BaSrZrTiO6 (P4/nmm) by GGA-PBEsol → volume 13.2 Å³ per atom
Zr3Si5C8 (P3m1), +1% uniaxial strain along [0001] by GGA-PBE → volume 12.7 Å³ per atom